Calculations on ordered Si$_{0.5}$Sn$_{0.5}$ [P-4m2, #115] with PET-OMat-S (machine-learned potential) yield a bulk modulus of 53 GPa.

With DFT-HSE06, we obtain for In2GaAl2BAs6 [P1] (P1 order with 55% unlike pairs) a computed band gap of 0.81 eV.

Calculations on Y$_{3}$Pt$_{2}$Hg$_{3}$ [P-62m, #189] with HSEsol yield a computed band gap of 0.00 eV.

Calculations on Nb$_{6}$GaSn [Pm-3, #200] with DFT-PBEsol yield a density of states within about 0.2 eV of the Fermi level of 1.490 states/eV per atom.

With HSE06+D3, we obtain for Bi2Si3Se9 [P63/m] a volume of 30.8 Å³/atom.

Calculations on GdY$_{2}$Ag$_{3}$In$_{3}$ [Amm2, #38] (+0.5% biaxial strain in the (001) plane) with PET-OMat-S (machine-learned potential) yield an energy relative to the unstrained cell of 0.402 meV/atom and a mean in-plane stress, positive in tension of 0.522 GPa.

Calculations on YCo2Sb2 [I4/mmm] with DFT (LDA) yield an elastic constant C13 of 101.2 GPa, an elastic constant C33 of 186.9 GPa, an elastic constant C44 of 44.96 GPa, a largest spin moment on one atom of 0.643 μB, a magnetocrystalline anisotropy (positive for an easy axis) of 0.058 meV/atom and a magnetocrystalline anisotropy per volume (positive for an easy axis) of 0.515 MJ/m³.

Calculations on Mg$_{3}$SnSi$_{2}$O$_{8}$ [C2/m, #12] (+1% biaxial strain in the (100) plane) with DFT-r2SCAN yield a volume of 12.1 Å³/atom.

Calculations on Nb$_{2}$MoNi [P4/mmm, #123] with TPSS yield a density of states within about 0.2 eV of the Fermi level of 0.987 states/eV per atom.

Calculations on LaCo [P6$_{3}$/mmc, #194] (+0.5% biaxial strain in the (0001) plane) with MACE-MPA-0 (machine-learned potential) yield an energy relative to the unstrained cell of 0.413 meV/atom and a mean in-plane stress, positive in tension of 0.593 GPa.

Calculations on Sr$_{2}$NiReO$_{6}$ [Fm-3m, #225] with optB86b-vdW+U yield a net magnetic moment of 0.30 μB/atom.

Calculations on RuPtPdCu [F-43m, #216] with DFT-r2SCAN yield a density of 13.35 g/cm³, a mean distance to the nearest neighbour of 2.661 Å, a lattice constant a of 6.145 Å and a mean distance from the Ru site to its 8 nearest neighbours of 2.661 Å.